## WMoPt₂ (P4/mmm)
HSE03 results
theoretical band-gap energy: 0.00 eV

## KCdBiCl₆ (P312)
DD-r2SCANH results
theoretical band-gap energy: 6.46 eV

## beta-V₂N (P3̄1m)
BLYP results
theoretical band-gap energy: 0.00 eV

## HfFeIrIn (F4̄3m)
PBEsol results
theoretical band-gap energy: 0.00 eV

## MgMnPt₄Au₂N₂ (I4/mmm), using the MgMnNi₄Au₂N₂ cell parameters
AM05 results
theoretical band-gap energy: 0.00 eV

## Hg₃As₂I₂ (C2/m), at a pressure of 2 GPa
rVV10 results
theoretical band-gap energy: 0.00 eV

## Zn₄TeSe₃ (P4̄3m)
B1WC results
theoretical band-gap energy: 1.94 eV

## MgIrGa (I4mm), +2% (001) biaxial strain
rSCAN results
theoretical band-gap energy: 0.00 eV